Ag substituting for Al at the Σ5 (210)[001] symmetric tilt grain boundary in L12 Al3Sc, 2.68 solute atoms per nm² by LAK + Landauer transport (remark: the same calculation in r2SCAN missed its lab check on pure metals' clean boundaries; may not be converged) => RA_doped − RA_clean 0.79 fΩ m², specific resistance (resistance × area) 2.35 fΩ m², average reflection probability R 57.5 %, area-normalized Landauer conductance 0.2443 ×10¹⁵ S/m²
free-standing Hf0.5Zr0.5O2 slab (parent phase: monoclinic P21/c, orientation: (011), cation layers: 16), interleaved Hf and Zr atomic planes, adsorbate-free by r2SCAN+rVV10 (remark: this method missed its lab check) => deviation of the cation interplanar spacing d_1,2 from its bulk value (planes indexed from the higher-vacuum-level surface) -18.0 %, deviation of the cation interplanar spacing d_2,3 from its bulk value (planes indexed from the higher-vacuum-level surface) 6.4 %, deviation of the cation interplanar spacing d_3,4 from its bulk value (planes indexed from the higher-vacuum-level surface) -2.7 %, deviation of the cation interplanar spacing d_4,5 from its bulk value (planes indexed from the higher-vacuum-level surface) 0.8 %, deviation of the cation interplanar spacing d_5,6 from its bulk value (planes indexed from the higher-vacuum-level surface) -0.5 %, deviation of the cation interplanar spacing d_6,7 from its bulk value (planes indexed from the higher-vacuum-level surface) 0.2 %
single Ru adatom on bare wurtzite ZnO(10-10), adsorbed without reacting with the surface by HSE06+D3(BJ)//r2SCAN+rVV10 (remark: the same calculation in r2SCAN+rVV10 missed its lab check; rests on an intact structure that is metastable against reacting with the surface) => single-atom adsorption strength relative to the gas-phase atom (higher = more strongly bound) 1.97 eV
hexafluorobutadiene adsorbed on fluorinated monoclinic ZrO2(-111), with 18.0 F per nm², adsorbed as the whole molecule, 0.75 per square nanometre by HSE06-D3//r2SCAN+rVV10 (remark: not checked against measurements; the surface is metastable, as it has a lower form) => adsorbate binding energy Eb (more negative = stronger binding) -0.53 eV
methylated amorphous SiO2 as a model for SiOCH, with 2.8 Si–CH3 nm⁻² and 1.4 OH nm⁻², full inhibitor layer of CF3COOH (bound by CF3COOH + OH* → C2O2F3* + H2O), surface cell area 1.45 nm², 0.7 molecules nm⁻² by r2SCAN+rVV10 (remark: another form might fill its gaps; one patch of a glass that a learned potential made; the slab may have a lower form; this layer may not form) => A_vdW/A_surface, with A_vdW the area covered by the molecules' van der Waals spheres 0.14, widest opening diameter 12.0 Å, mean vertical distance from the surface to the molecules' topmost atoms 2.3 Å
elementary step *HCl → *Cl + *H on the N/Ti-terminated (100) surface of TiN by harmonic transition-state theory on optB88-vdW//rev-vdW-DF2 (remark: the same calculation in rev-vdW-DF2 missed its lab check on barriers; no saddle, as the path falls straight to the products; a reactant or product has no intact minimum) => log10 of the reverse rate constant in s⁻¹ at 300 °C, per site at unit coverages 2.4
interstitial N at an asymmetric Σ75 (3 -4 0)/(2 -11 10) GB in fcc Cu, 52.2°, MLFF-screened site, rank 30 out of 90 counting from the most stable, areal solute concentration 1.04 atoms/nm² by LAK + Landauer transport (remark: the same calculation in r2SCAN missed its lab check on pure metals' clean boundaries) => RA_doped − RA_clean 0.124 fΩ m², specific resistance (resistance × area) 0.325 fΩ m², average reflection probability R 27.5 %, area-normalized Landauer conductance 0.8454 ×10¹⁵ S/m²
gaseous OF, name: oxygen monofluoride by B2GP-PLYP-D3(BJ)//ωB97X-D3(BJ) (remark: not checked against measurements) => vertical IP 13.05 eV, EA_vert 1.76 eV, anion vertical electron detachment energy (VEDE) 2.64 eV